Simulation summary

When Al on Ni's site in Ni5Al3 (space group Cmmm) (site of multiplicity 4 and symmetry ..2/m, with the a axis shorter than b) is calculated with r2SCAN + dilute-defect thermodynamics with r2SCAN vibrations (remark: not checked against measurements), the log10 ceq (per lattice site) at 400 °C, stoichiometric composition is -10.6, the log10 of the equilibrium defect concentration per lattice site at 400 °C with 0.2 at.% excess Al is -9.4 and the log10 of the equilibrium defect concentration per lattice site at 400 °C with 0.2 at.% excess Ni is -11.8. We ran PBE0-D3(BJ)//ωB97X-D3(BJ) on the dissociative attachment process e + TaClBr4 → Br⁻ + TaClBr3 in the gas phase (remark: not checked against measurements) and found that its thermodynamic threshold energy at 0 K is -0.36 eV. We ran GGA-PBEsol on the band of the bend of OH bonded to two Al (one mode per cell) at the reacting site after the step O-MoF5* + H2O → O-MoF4(OH)* + HF (earlier: MoF6 binds at O-H and loses F as HF) on (0001)-oriented α-Al2O3 with a hydroxylated surface (15.3 bridging OH sites/nm²) (1.4 nm² cell) (remark: not checked against measurements; the product may have lower forms; less sure, as it couples to atoms that were held; rough, from few k-points) and found that its infrared band strength per cell, summed over the two in-plane axes is 300 km/mol. We ran ωB97M-V/C-PCM//B3LYP-D4 on the aqueous cleavage of the Si-N bond of Si(NH2)3-NHSiH3 (a cluster model of silicon nitride) by H2O2 (keeping its O-O bond) (3 further explicit waters, etchant at 1 mol/L, associative path) (remark: this method missed its lab check; the change with temperature is unreliable; ωB97M-V's Si-N barriers are far below those from measured etch rates) and found that its base-10 logarithm of the per-bond Eyring rate in s⁻¹ at 80 °C and an etchant concentration of 1 mol L⁻¹ is 2.1. We ran r²SCAN on a Cr-for-Si substitution in low quartz (SiO2) (net spin 2 μB at charge 0 and 3 μB at charge -1) (remark: such values missed their lab check) and found that its full width at half maximum of the emission band at 0 K for electron capture at charge 0 is 0.61 eV and its spectral width of the emission at T = 0 K (h⁺ capture, initial q = -1) is 0.62 eV. We ran RPBE on rescaled r2SCAN geometries on a freestanding [100]-oriented nanowire, 0.45 nm in diameter, of Cu (space group Fm-3m, cubic) (5 atoms per repeat) (remark: this method missed its lab check on elements' work functions) and found that its work function is 4.11 eV. We ran HSE06 on a Se-for-O substitution in InGaZnO4 (space group P2/m, monoclinic) (Ga and Zn ordered in rows, charge +1, spin 1/2, on the O site with 2 Ga and 2 Zn at a mean 2.03 Å, about Cs symmetry, nucleus: Zn with 4 O at 1.90 to 2.03 Å and 1 Se at 2.51 Å, 2.51 Å from the atom with the most spin) (remark: this charge is never the stable one) and found that its quadrupole coupling constant of ⁶⁷Zn is -10.0 MHz, its quadrupolar asymmetry parameter ηQ is 0.12, its local spin population from Voronoi analysis is 0.045 electrons, its atomic s spin population ρs (PAW sphere) is -0.006 electrons, its spin-up minus spin-down p occupation in the atom's PAW sphere is -0.005 electrons and its d-orbital spin population in the atom's PAW sphere is 0.041 electrons. We ran HISS on a Ru-for-Al substitution in w-AlN (net spin 0 μB at charge +1 and 1 μB at charge 0) (remark: such barriers missed their lab check, and real ones can be far lower) and found that its electron capture barrier from Marcus theory (initial charge state +1) is 2.13 eV, its classical activation energy for hole capture at charge 0, from the CC diagram is 1.64 eV and its nonradiative hole capture barrier in the Marcus approximation, charge state 0 before capture is 1.40 eV. When NH(ads) → H(ads) + N(ads) on Rh(111) at 6.0 nm⁻² NH precoverage (1.01 nm² cell) is calculated with optB88-vdW//rev-vdW-DF2 (remark: not checked against measurements; the layer rearranges into a higher form than its reference, and a lower one may exist), the reaction energy at infinite separation of the adsorbed species is 0.15 eV. When a C atom (in C5H13O2Si; bonded to 3 H and O; 2.1 Å above the adsorbate-free surface's top heavy atom) of the adsorbed product of the step N-H* + Si(nPr)(OMe)3 → N-Si(nPr)(OMe)2* + MeOH on β-Si3N4(0001) (6.0 NH2/nm², 6.0 NH/nm²) (coverage 0.67 per nm²) is calculated with PBEsol ΔSCF on r2SCAN+rVV10 geometries (remark: its lab check passed, but had no case like this; the product may have lower forms), the C 1s core-electron binding energy (CEBE) from the adsorbate-free substrate's vacuum level on a scale anchored to one measured line is 290.52 eV. When a Si dangling bond (backed by two C and one N) (charge 0; spin moment 1 μB; 0.7 Å into the 4H-SiC from the interface; nearest its centre are Si at 0.0 Å, N at 1.8 Å and C at 1.9 Å) in a stack of nitrided SiO2 on 4H-SiC(11-20) is calculated with PBEsol on HSE06 geometries (remark: atoms' shifts narrowly missed their lab check; one small model of the interface), the change in initial-state Si 2p binding energy caused by the defect at one atom 0.0 Å from its centre is 0.14 eV, the change in initial-state N 1s binding energy caused by the defect at one atom 1.8 Å from its centre is 0.07 eV, the initial-state contribution to the defect-induced C 1s binding-energy shift ΔEB, averaged over 2 atoms at a distance of 1.9 Å from the defect center is 0.10 eV, the initial-state contribution to the defect-induced Si 2p binding-energy shift ΔEB, averaged over 2 atoms at a distance of 3.0 Å from the defect center is 0.01 eV, the initial-state contribution to the defect-induced Si 2p binding-energy shift ΔEB, averaged over 3 atoms at a distance of 3.1 Å from the defect center is 0.01 eV and the initial-state contribution to the defect-induced Si 2p binding-energy shift ΔEB, averaged over 3 atoms at a distance of 3.2 Å from the defect center is 0.00 eV. When the gas-phase reaction Cu(acac)2 → Cu(acac)(CH3) + CH3C(O)CHCO (acac: acetylacetonate) is calculated with rev-vdW-DF2//PBE0-D3(BJ) (remark: not checked against measurements), the ΔH_rxn at 298 K is 230.8 kJ mol⁻¹.